DFT results

DFT-r2SCAN run on Hf2NiGa3 [Cm] finished: shear modulus G = 76 GPa, tensile modulus = 194 GPa
r²SCANh run on Cs₂PdH₆ [Fm3̄m, No. 225] finished: volume = 20.2 Å³ per atom
DFT-r2SCAN run on Ti₃ON₃ [Cmcm, No. 63] finished: shear modulus G = 149 GPa, tensile modulus = 375 GPa
DFT-HSE06 run on antifluorite Na₂Se finished: theoretical energy gap = 3.05 eV
DFT-r2SCAN run on LiSbTeO6 [R3] finished: total magnetic moment per atom = 0.00 μB per atom
r²SCAN+rVV10 run on AgSbTe [C2/m, No. 12] finished: theoretical energy gap = 0.00 eV
DFT-r2SCAN run on L10 CuAu [P4/mmm] finished: shear modulus G = 28 GPa, tensile modulus = 80 GPa; vs expt.: CuAu (fcc, Fm-3m): Young's modulus 102.97 GPa (polycrystal)
DFT-r2SCAN run on RbNaPbO3 [C2/c], (110) surface finished: γ_surf = 0.43 J/m²
r²SCAN+rVV10 run on chalcopyrite AgGaSe₂ finished: E_f = -0.52 eV per atom; vs expt.: formation enthalpy -239.4 kJ/mol (298 K, EMF)
DFT-r2SCAN run on Ba₂TeCl₂ [Pnma, No. 62] finished: E_f = -2.49 eV per atom
DFT-r2SCAN run on AuSn₂P [R3̄m, No. 166] finished: volumetric mass density = 8.72 g/cm3, energy relative to competing phases = 35 meV atom⁻¹, cohesive energy = 3.39 eV per atom, density of states at the Fermi energy = 0.30 per eV per atom
DFT-r2SCAN run on Ag₃Ga [P6̄m2, No. 187] finished: total magnetic moment per atom = 0.00 μB per atom
DFT-r2SCAN run on HfZn₃Ga₃(101̄1) surface [R3̄m, No. 166] finished: γ_surf = 1.28 J/m²
r²SCAN+DMFT at 600 K with a fixed double counting, paramagnetic run on W₂Fe₃Si [P6₃/mmc, No. 194], double counting: fixed, kelvin: 600 finished: DMFT bandgap Eg in the PM phase = 0.0 eV
DFT-r2SCAN run on FeNiPt₆ [P4/mmm, No. 123] finished: volumetric mass density = 18.43 g/cm3, energy relative to competing phases = 17 meV atom⁻¹, cohesive energy = 5.62 eV per atom, density of states at the Fermi energy = 0.92 per eV per atom
r²SCAN with spin-orbit coupling in second variation run on tetragonal Fe3B [I-4] finished: μ_orb of the most magnetic atom (r2SCAN) = 0.047 μ_B
r²SCAN+U run on BaCoTeO₆ [P312, No. 149] finished: total magnetic moment per atom = 0.00 μB per atom
DFT-r2SCAN run on ZrFe4Ge2 [Pnnm] finished: volume = 14.2 Å³ per atom
DFT-r2SCAN run on B2 RuAl(110) surface finished: γ_surf = 2.44 J/m²
DFT-r2SCAN run on ThMo₂Si₂C [P4/mmm, No. 123] finished: compression modulus = 199 GPa
DFT-HSE06 run on K₂SrCdSb₂ [Pmc2₁, No. 26] finished: theoretical lowest direct bandgap = 0.86 eV, theoretical electronic band gap Eg with SOC included = 0.68 eV
r²SCAN+U run on SrV10O15 [Cmce] finished: E_f = -2.54 eV per atom
DFT-r2SCAN run on MgB₄ [Pnma, No. 62] finished: theoretical energy gap = 0.43 eV
r²SCAN linear response, Monte Carlo run on Fe₆CoGe [R3̄m, No. 166], transition: Curie finished: Curie temperature from linear response = 1712 K